DFT results

Compound & Symmetry & Case & Theory & Remark & Result \\
\hline
monoclinic hafnium(IV) oxide & - & interstitial Ti atom, charge +1, spin 1/2, about Ci symmetry, nucleus: Ti with 6 O at 2.02 to 2.52 Å and 2 Hf at 2.51 Å, part of the defect and with the most spin & r2SCAN on HSE06 geometries & - & net spin within the atom's Voronoi cell 0.659 electrons \\
β-gallium sesquioxide & C2/m & Li–H defect pair (Li$_\text{Ga}$–H$_\text{i}$), charge -1, at a 4-fold site of Ga, Cs symmetry, local vibrational mode: the highest of 2, mainly a stretch of O-H & PBEsol at r2SCAN's lattice & - & ν$_{harm}$ 3493 cm⁻¹ \\
monovacancy on the (110) surface of bcc molybdenum & - & without surface reconstruction & PBEsol + transition-state theory with r2SCAN vibrations & the same calculation in r2SCAN missed its lab check on pure metals' adatoms & log10 of the defect diffusion coefficient in cm²/s at 300 °C perpendicular to [001] -12.4; log10 of the surface diffusivity δD_s perpendicular to [001] in cm³/s at 100 °C -46.7; log10 of the surface diffusivity δD_s perpendicular to [001] in cm³/s at 300 °C -33.3; log10 of the surface diffusivity δD_s perpendicular to [001] in cm³/s at 400 °C -29.6 \\
surface-bound SiBrCH$_3$ on (10$\bar{1}$1)-oriented hexagonal MoSi$_2$ with silicon termination & - & - & rev-vdW-DF2 & some starts fell apart, so it may be short-lived & minimum Si(ads)-Si(surf) bond distance 2.42 Å; d$_{min}$(Si–Mo), adsorbate Si to surface Mo 2.51 Å; intramolecular C–H bond length of the adsorbed species 1.10 Å; intramolecular C–Si bond length of the adsorbed species 1.88 Å; intramolecular Si–Br bond length of the adsorbed species 2.30 Å \\
MFM capacitor at V = 0 (film: Pca21 Hf$_{0.5}$Zr$_{0.5}$O$_2$ (001), both electrodes: Mo (110)) & - & 8 cation planes thick, ordered alloy, bcc Mo strained to fit the film, abrupt single-domain model, polarization counted from cubic fluorite, with Y in place of all the outermost cations and 1/2 O removed for each outermost cation at its top interface, polarized away from the top interface, planes counted from the interface that the polarization points away from & r2SCAN+rVV10 & not checked against measurements & mean Bader charge per cation in cation plane 1 2.09 e; mean Bader charge per cation in cation plane 2 2.66 e; mean Bader charge per cation in cation plane 3 2.67 e; mean Bader charge per cation in cation plane 4 2.67 e; mean Bader charge per cation in cation plane 5 2.67 e; mean Bader charge per cation in cation plane 6 2.67 e \\
SiO$_2$/Si(111) (model 2) & - & Si atom (bonded to 4 O at 1.61 to 1.63 Å; 1.4 Å into the amorphous SiO2 from the interface) in a stack & hybrid DFT (HSE06) & one small model of the interface & ground-state intrinsic atomic orbital (IAO) charge on the silicon atom 1.81 e \\
amorphous SiO$_2$ surface with an OH density of 4.1 nm⁻² & - & tetrakis(dimethylamido)zirconium adsorbed, simulation cell cross-section 1.45 nm² & transition-state theory on HSE06-D3(BJ)//r2SCAN+rVV10 & not checked against measurements; one patch of a glass that a learned potential made; the slab has a lower form & Arrhenius activation energy E$_a$,des for desorption of the intact molecule, T = 250 °C 1.33 eV; log10(k$_{des}$/s⁻¹) for molecular desorption at 150 °C 5.3; log10(k$_{des}$/s⁻¹) for molecular desorption at 250 °C 8.3; log10(k$_{des}$/s⁻¹) for molecular desorption at 350 °C 10.4; log10(k$_{des}$/s⁻¹) for molecular desorption at 450 °C 11.8 \\
dissociation of HfF$_2$Cl$_2$⁻ into HfF$_2$Cl and Cl⁻ in the gas phase & - & - & ωB97M-V//ωB97X-D3(BJ) & not checked against measurements & ΔE of dissociation at 0 K 2.53 eV \\
gas-phase reaction Al(MeCp)I2 → AlI2 + MeCp & - & - & ωB97M-V//PBE0-D3(BJ) & not checked against measurements & heat of reaction, ΔH, at 298 K 326.8 kJ/mol \\
adsorbed SiIN(C(CH$_3$)(NCH(CH$_3$)$_2$))(CH(CH$_3$)$_2$) on CoSi(100) (Co/Si termination) & - & - & RPBE//rev-vdW-DF2 & the same calculation in rev-vdW-DF2 missed its lab check & formation energy referenced to gas-phase CH$_4$, NH$_3$, SiH$_4$, HI and H$_2$ 7.29 eV \\
gaseous Mn(OAc) & - & name: (acetato)manganese & ωB97M-V//ωB97X-D3(BJ) & - & cation relaxation energy (E$_{relaxed}$ − E$_{neutral}$ geometry) -0.25 eV; energy change of the anion on relaxation from the neutral geometry -0.09 eV \\
HfSiO4 & I41/amd & Al on Si's site, charge 0, spin 1/2, about Cs symmetry & hybrid DFT (HSE06) & a lower, rearranged state exists & spin population summed over all Al atoms -0.01 electrons; spin population summed over all Hf atoms -0.02 electrons; spin population summed over all O atoms 1.03 electrons; spin population summed over all Si atoms 0.00 electrons \\
gaseous AlMe(NCO) & - & name: (isocyanato)(methyl)aluminium & ωB97X-D3(BJ) & - & Al partial atomic charge (Hirshfeld) 0.47 e; Hirshfeld partial charge on the methyl (Me) ligand -0.15 e; Hirshfeld charge on the isocyanato ligand -0.32 e; unpaired spin population on aluminum from Hirshfeld analysis 0.78; spin population on the CH₃ ligand from Hirshfeld analysis 0.15; Hirshfeld spin population on the isocyanato ligand 0.08 \\
gaseous TiCp2Me2⁺ & - & doublet, cation of: bis(cyclopentadienyl)dimethyltitanium & ωB97X-D3(BJ) & - & Ti partial atomic charge (Hirshfeld) 0.39 e; least positive Hirshfeld charge on one cyclopentadienyl ligand 0.24 e; most positive Hirshfeld charge on one cyclopentadienyl ligand 0.25 e; minimum Hirshfeld partial charge on any one CH3 ligand -0.11 e; most positive net charge on a single CH3 ligand from Hirshfeld population analysis 0.23 e; unpaired spin population on titanium from Hirshfeld analysis 0.21 \\
β-Si$_3$N$_4$(0001) surface with 6.0 NH$_2$ and 6.0 NH groups per nm² & - & surface N atom (bonded to 2 H, and to C of the adsorbate; donating an H bond to N; 0.8 Å above the adsorbate-free surface's top heavy atom) beside reacted CO (turned into CH2NO (with NH2 from the slab, on Si)), coverage = 0.67/nm2 & r2SCAN ΔSCF on r2SCAN+rVV10 geometries & its lab check passed, but had no case like this; other products may be lower & N 1s core-electron binding energy (CEBE) from the adsorbate-free substrate's vacuum level on a scale anchored to one measured line 403.50 eV; ΔBE(N 1s) vs. the substrate peak 3.08 eV; N 1s XPS shift due to initial-state effects, measured from the substrate's own peak 2.07 eV; final-state contribution to the N 1s core-level shift relative to the substrate peak 1.01 eV \\
amorphous oxide with a metal composition of In:Ga:Zn = 3:1:1 & - & O atom (bonded to 3 In and 1 Zn at 1.99 to 2.35 Å), defect-free, melt-quenched sample 2 & HSE06 on r2SCAN geometries & such values missed their lab check; a learned potential made the glass & ¹⁷O C_Q 3.70 MHz \\